Computed values

When the isolated neutral C–P diatomic system (energy: CM frame, scattering: classical, potential: repulsive part, state: lowest found) is calculated with scalar-relativistic r2SCAN (remark: not checked against measurements), the momentum-transfer cross section (at 100 eV) is 1.92 Å², the momentum-transfer cross section (at 300 eV) is 0.952 Å², the momentum-transfer cross section (at 1000 eV) is 0.391 Å² and the momentum-transfer cross section (at 3000 eV) is 0.145 Å². We ran scalar-relativistic r2SCAN on the isolated neutral Sr–Ba diatomic system (energetically lowest electronic state obtained) and found that its highest occupied orbital energy (3.75 Å apart) is -2.65 eV. We ran DFT-PBEsol on O at an interstitial site in 4H-carborundum (4H, q = -2) and found that its on-site force constant of O (softest direction) is 21.4 eV/Å², its on-site force constant of O (intermediate direction) is 21.4 eV/Å² and its on-site force constant of O (stiffest direction) is 24.8 eV/Å². When the SiH$_4$ adsorbate on the CoSi(100) slab with mixed Co–Si termination and a pre-existing Co adlayer of 20.5 atoms/nm² (1.17 nm² surface supercell) is calculated with rev-vdW-DF2 (remark: it may split as it lands), the net Bader charge on the adsorbate is -0.06 e, the work function change on adsorption is -0.01 eV and the highest harmonic wavenumber of the adsorbate is 2128 cm-1.